DFT results

Task: estimate the r2SCAN ΔSCF on r2SCAN+rVV10 geometries result for an F atom (bonded to Mo; F-Mo 1.86 Å; one of 2 alike) of intact adsorbed MoF6 on pristine Al(111) (coverage 0.91 per nm²) (remark: its lab check passed, but had no case like this; at best metastable, as a reacted form is lower; a charge-transfer final state, so the main line may lie higher).
Answer: F 1s core-level binding energy (CLBE, Fermi-level reference, aligned to one measured peak) 683.53 eV